Computed values

We ran HSE on triclinic As₄NbP₄Ta₃ (space group P1) and found that its formation energy referenced to the C2/m phases of NbAsP and TaAsP is -0.485 meV/atom.